| crystal | space group | system | functional | remark | result |
|---|---|---|---|---|---|
| hydrolysis of the B-O bond in B(OH)2-OSi(OH)3 (a borosilicate glass cluster model) by water in aqueous solution | - | pure water, 3 explicit water molecules added, associative alternative to the lowest pathway identified | LC-ωPBE-D3(BJ)/SMD//B3LYP-D4 | this method missed its lab check | largest free energy barrier at 25 °C measured from the reactants or any preceding minimum 54.2 kJ mol⁻¹ |
| rutile-structured TiO2 with 2 aluminum substituted for titanium and 1 missing oxygen atom per 8 formula units | - | most stable of the arrangements considered, (110) epilayer, 50% of the pseudomorphic strain on RuO2, symmetry Cm, ideal rutile lattice directions, a no longer than b | PBEsol | not checked against measurements; the cell is polar, so this may be a frozen ferroelectric's response; undoped rutile TiO2 comes out much too soft; includes local shifts around the defects | polarization P from ionic displacements and formal charges 15.1 μC/cm2 |
| tetragonal germanium dioxide | - | orientationally averaged | PBEsol (partly with r2SCAN force constants) + Boltzmann transport (3- and 4-phonon scattering) | not checked against measurements | κL (300 K, isotopically pure) 47.6 W/mK |
| lanthanum-doped wurtzite Al0.67Sc0.33N (16.7% of cation sites) | - | (0001) film, -2% biaxial strain, one Al24Sc16La8N48 SQS, single-domain | r2SCAN+rVV10 | not checked against measurements | elastic modulus C11 210 GPa; elastic modulus C12 130 GPa; elastic modulus C13 117 GPa; elastic modulus C33 221 GPa; elastic modulus C44 60 GPa |
| aqueous Si–O bond-breaking reaction between H2O and Si(OH)3-OGe(OH)3 (a molecular model of the oxide of SiGe) | - | 3 additional explicit water molecules, pure water, associative mechanism | ωB97M-V/SMD//B3LYP-D4 | this method missed its lab check | electronic energy of the pre-reaction complex with respect to the separated reactants -60.9 kJ mol⁻¹; electronic energy of TS1 (Si–O bond formation) relative to the isolated reactants -11.2 kJ mol⁻¹; electronic energy of intermediate 1 (adduct) referenced to the infinitely separated reactants -14.9 kJ mol⁻¹; electronic energy of TS2 (2 H transfers) relative to the separated reactants 13.6 kJ mol⁻¹; electronic energy change on forming the second intermediate (an adduct) from the isolated reactants 4.0 kJ mol⁻¹; electronic energy of the third saddle point (H transfer) relative to the separated-reactant limit 10.0 kJ mol⁻¹ |
| surface step MoBr4* + SiCl3* → MoBr3* + SiBrCl3* on the silicon-terminated (110) face of Mo3Si | - | - | rev-vdW-DF2 | - | length of the breaking Mo-Br bond in the transition state 3.12 Å; Br-Si bond length in the transition state (forming bond) 4.39 Å; modulus of the imaginary harmonic frequency of the transition structure on a rigid slab 36 cm^-1; net charge on the adsorbate at the saddle point (Bader partitioning) -1.48 e; ZPE correction to the forward barrier 0.00 eV |
| the gas-phase protolysis TiF4 + HN(CH3)2 → Ti(N(CH3)2)F3 + HF | - | - | ωB97X-D3(BJ) | - | reaction entropy ΔSr (298 K, 1 bar) -1.9 J/(mol K); zero-point energy difference (products minus reactants) -9.7 kJ mol⁻¹ |
| a single Bi adatom on bare AlN(10-10) | - | unreacted with the surface | rev-vdW-DF2 | the same calculation in r2SCAN+rVV10 missed its lab check | E_bind vs. free atom (> 0 if bound) 2.19 eV |
| F-terminated α-Al2O3(0001) (15.3 F/nm²) | - | reaction Al* + 3 F* + HBr(g) → Al vacancy + AlF2Br(g) + HF(g) at a top Al atom (originally bonded to 3 O and 3 F), in-plane supercell area: 1.37 nm2 | r2SCAN+rVV10 | this method missed its lab check on which materials etch | overall ΔE per removed atom 5.07 eV |
| bare Pt(111) | - | one impact of a neutral 6.8 eV Xe atom, incident at 45° from the normal, on a line that passes 0.94 Å from Pt at the top and 1.90 Å from Pt at the top, slab at 0 K, depths below the host's highest atom, negative above it | r2SCAN molecular dynamics | one trajectory, not a mean | potential energy change at 387.1 fs 0.79 eV |
| a-Ga2O3 | - | O atom (bonded to 4 Ga; 2.79 Å from the defect) at an O vacancy holding two H (charge 0; as two H on metals; the missing O was bonded to 3 Ga; nearest metals Ga at 1.6 Å, Ga at 1.8 Å, Ga at 2.7 Å, Ga at 2.8 Å and Ga at 3.4 Å) | LAK on r2SCAN geometries | such values missed their lab check; a learned potential made the glass | NQCC C_Q for ¹⁷O 2.40 MHz |
| diamond-cubic germanium | - | F at an interstitial site, charge -1, defect conc. 1E20 cm-3, w/o free-carrier scattering | r2SCAN + T-matrix and Boltzmann transport | this method missed its lab check on dopants that give free carriers | average phonon-defect relaxation rate 1/τ at 0.5 THz, force-constant change only 0.0051 ns⁻¹; average phonon-defect relaxation rate 1/τ at 1 THz, force-constant change only 0.099 ns⁻¹; average phonon-defect relaxation rate 1/τ at 1.5 THz, force-constant change only 1.2 ns⁻¹; average phonon-defect relaxation rate 1/τ at 2 THz, force-constant change only 52 ns⁻¹; average phonon-defect relaxation rate 1/τ at 3 THz, force-constant change only 24 ns⁻¹; average phonon-defect relaxation rate 1/τ at 4 THz, force-constant change only 6.3 ns⁻¹ |
| gas-phase dissociative electron attachment e⁻ + SiCpF → SiCp⁻ (rearranged) + F | - | - | B2GP-PLYP-D3(BJ)//ωB97X-D3(BJ) | not checked against measurements; a ground state's spin is unsure | thermochemical threshold Eth(0 K) 5.70 eV |
| amorphous Si3N4 with 4.3×10¹⁴ cm⁻² NH2 and 4.3×10¹⁴ cm⁻² NH | - | reaction Hthd → thd* + H* (by O-H scission, opening one of the surface's Si-N bonds; Hthd = 2,2,6,6-tetramethyl-3,5-heptanedione (enol)), 2.33 nm² periodic slab model | HSE06-D3(BJ)//r2SCAN+rVV10 | not checked against measurements; its edge-sharing tetrahedra may be unusually reactive; one patch of a glass that a learned potential made; the slab has a lower form | ΔE_rxn (separated reactants → adsorbed products) -0.56 eV |
| lutetium and niobium co-doped HfO2, monoclinic P21/c polymorph, 12.5% and 12.5% of cation sites respectively | - | fully relaxed, single Hf24Lu4Nb4O64 SQS | r2SCAN+rVV10 | - | one third of the trace of the static dielectric tensor at fixed strain 18.9; smallest principal component of the clamped static dielectric tensor 15.2; intermediate principal value of the clamped static dielectric tensor 19.8; largest principal static dielectric constant at fixed strain 21.7 |
| gaseous HfS2 | - | name: hafnium disulfide | r2SCAN-D4//ωB97X-D3(BJ) | not checked against measurements | first vertical ionization energy 8.35 eV; adiabatic ionization energy 8.06 eV; electron affinity at the fixed neutral geometry 2.42 eV; electron affinity E(optimized neutral) − E(optimized anion) 2.46 eV; negative-ion vertical detachment energy 2.65 eV |
| ceria | Fm-3m | fluorite phase, (001)[110] shear deformation with the remaining strain components free to relax | r2SCAN | past the first instability in r2SCAN | relative volume change at 24.5% shear strain 3.9 %; relative volume change at 28% shear strain 5.0 %; relative volume change at 29.8% shear strain 5.7 %; relative volume change at 31.5% shear strain 6.2 %; relative volume change at 35% shear strain 7.7 % |
| interstitial O2 molecule in a-InGaO with In:Ga = 1:2 | - | adjacent to a void, where the charge 0 state is a triplet O2 molecule with no metal bound to either O, Fermi energy at the conduction band edge, relative to gaseous O2 | HISS | a learned potential made the glass; not checked against measurements, and a related check on crystals missed; without dispersion; one site in one model | formation energy at charge 0 1.86 eV; formation energy at charge -1 -0.07 eV; formation energy at charge -2 -0.99 eV |
| diamond cubic Si | Fd-3m | Al on Si's site next to Pt on Si's site, charge -1, atom: Si with 3 Si at 2.31 to 2.36 Å and 1 Pt at 2.33 Å, 2.3 Å from the defect | r2SCAN ΔSCF | such values missed their lab check; the ground state's spin is unsure; one k-point can split like atoms by about 0.3 eV; the frozen core may make Si's shifts 10 to 20% too large | Si 2p binding energy shift with respect to the pristine bulk -0.88 eV; initial-state contribution to the Si 2p core-level shift relative to the perfect crystal -0.84 eV; ΔEB(Si 2p) due to final-state effects (vs. the pristine host) -0.04 eV |
| clean W(110) surface | - | reaction Mo(PhEt)2 → C16H19Mo* + H* (by C-H scission; Mo(PhEt)2 = bis(ethylbenzene)molybdenum) at a full inhibitor layer of acetic acid (bound by AcOH → C2H3O2* + ½ H2; 7.4 per nm²), less one molecule per cell,, 1.48 nm² periodic slab model | r2SCAN+rVV10 | an unconfirmed saddle | qB(reacting W, TS) from Bader charge analysis 0.33 e; qB(reacting C, TS) from Bader charge analysis -0.22 e; qB(reacting H, TS) from Bader charge analysis -0.19 e |
| amorphous In-Ga-Zn oxide (In:Ga:Zn = 3:1:2) | - | Zn atom (bonded to 4 O at 1.92 to 2.03 Å), defect-free, quenched sample 2 | HSE06 on r2SCAN geometries | such values missed their lab check; a learned potential made the glass | nuclear quadrupole coupling constant C_Q of ⁶⁷Zn -16.4 MHz |
| SnBr4 on α-cristobalite SiO2(101) with 4.9 single silanols per nm² | - | adsorbed as the whole molecule, 0.61 per square nanometre | r2SCAN+rVV10 | - | slab deformation energy 0.13 eV; adsorbate contribution to the deformation energy 0.25 eV; interaction energy between the distorted adsorbate and distorted surface -0.98 eV; nonlocal dispersion component of E_ads -0.34 eV; ZPE change on adsorption 0.01 eV; highest harmonic vibrational frequency of the adsorbate 273 cm^-1 |
| gas-phase reaction AlH2(dmap) → AlH2 + dmap | - | dmap: 1-dimethylamino-2-propoxide | a collision-limit estimate on r2SCAN-D4//PBE0-D3(BJ) with Lindemann falloff | not checked against measurements | common logarithm of an upper bound to k in s⁻¹ at 300 °C, N2 bath gas at 100 Pa -28.4 |
| CoSi2 | Fm-3m | free-standing 3.01 nm thick (110) film, 16 atomic layers | RPBE on rescaled r2SCAN geometries | this method missed its lab check on elements' work functions | work function 4.75 eV |